Simulation summary

Task: estimate the HSE result for Ge incorporated on the Si sublattice adjacent to a H interstitial in 4H-SiC (4H polytype, charge 0, spin 1/2, on the quasi-cubic site of Si, about Cs symmetry, nucleus: C with 3 Si at 1.87 to 1.90 Å, 1 Ge at 1.96 Å and 1 H at 2.11 Å, 2.11 Å from the atom with the most spin, mean of 2 alike) (remark: this charge is never the stable one).
Answer: isotropic ¹³C hyperfine coupling a 21.1 MHz, axial ¹³C hyperfine coupling b (A∥ = a + 2b) 3.82 MHz, net spin on the atom (in its Voronoi cell) 0.035 electrons, net s spin on the atom (in its PAW sphere) 0.004 electrons and net p spin on the atom (in its PAW sphere) 0.017 electrons

Task: estimate the HSE result for C incorporated on the O sublattice adjacent to N incorporated on the O sublattice in alpha-Al<sub>2</sub>O<sub>3</sub> (space group #167) (charge +1, spin 1, about C1 symmetry, nucleus: C with 1 N at 1.37 Å and 3 Al at 2.02 to 2.14 Å, part of the defect and with the most spin) (remark: the ground state is unsure).
Answer: isotropic ¹³C hyperfine coupling a 26.3 MHz, axial ¹³C hyperfine coupling b (A∥ = a + 2b) -27.5 MHz, net spin on the atom (in its Voronoi cell) 1.035 electrons, net s spin on the atom (in its PAW sphere) 0.027 electrons and net p spin on the atom (in its PAW sphere) 0.563 electrons

Task: estimate the HSE result for an As-vacancy complex in diamond (C) (charge 0, spin 1/2, about C2h symmetry, nucleus: C with 3 C at 1.51 to 1.55 Å and 1 As at 1.99 Å, 2.74 Å from the atom with the most spin, mean of 2 alike).
Answer: isotropic ¹³C hyperfine coupling a -17.1 MHz, axial ¹³C hyperfine coupling b (A∥ = a + 2b) -2.17 MHz, net spin on the atom (in its Voronoi cell) -0.019 electrons, net s spin on the atom (in its PAW sphere) -0.003 electrons and net p spin on the atom (in its PAW sphere) -0.011 electrons

Q: What does HSE give for C incorporated on the Si sublattice adjacent to a H interstitial in beta-Si<sub>3</sub>N<sub>4</sub> (charge 0, spin 1/2, about Cs symmetry, nucleus: C with 3 N at 1.44 to 1.47 Å, part of the defect and with the most spin) (remark: this charge is never the stable one)?
A: The isotropic ¹³C hyperfine coupling a is 245 MHz, the axial ¹³C hyperfine coupling b (A∥ = a + 2b) is 70.8 MHz, the net spin on the atom (in its Voronoi cell) is 0.615 electrons, the net s spin on the atom (in its PAW sphere) is 0.045 electrons and the net p spin on the atom (in its PAW sphere) is 0.364 electrons.

Task: estimate the PBEsol on HSE06 geometries result for a C-vacancy complex in diamond cubic Si (charge +1, spin 1/2, about C3v symmetry, nucleus: C with 3 Si at 1.91 Å, part of the defect and with the most spin) (remark: sensitive to the k-mesh).
Answer: isotropic ¹³C hyperfine coupling a 30.7 MHz, axial ¹³C hyperfine coupling b (A∥ = a + 2b) 26.7 MHz and net spin on the atom (in its Voronoi cell) 0.309 electrons

Task: estimate the HSE result for C incorporated on the N sublattice adjacent to a vacant N site in Si<sub>2</sub>N<sub>2</sub>O (space group #36) (charge +3, spin 1/2, about C1 symmetry, nucleus: C with 3 Si at 1.75 to 1.85 Å, part of the defect and with the most spin).
Answer: isotropic ¹³C hyperfine coupling a 74.4 MHz, axial ¹³C hyperfine coupling b (A∥ = a + 2b) 68.7 MHz, net spin on the atom (in its Voronoi cell) 0.805 electrons, net s spin on the atom (in its PAW sphere) 0.024 electrons and net p spin on the atom (in its PAW sphere) 0.387 electrons